DFT results

At the rev-vdW-DF2 level, an ordered monolayer of the thiol C6H5F9S (R-SH → RS* + H*, R = 1H,1H,2H,2H-perfluorohexyl, H* on a surface anion) on bare monoclinic HfO2(001) (3.79 molecules per nm², 1 per cell) (remark: this kind of calculation missed its lab check; such tilts were far too large) shows a θ_tilt of the chains (vs surface normal) of 25 deg.